Calculated properties

Formula, Symmetry, Theory, Remark, Formation energy referenced to the F-43m phases of La5AgS8 and In5AgS8 [meV atom⁻¹]
La2In3AgS8, Imm2, DFT (LDA), doubtful: it includes the strain energy of another functional's geometry, 65.57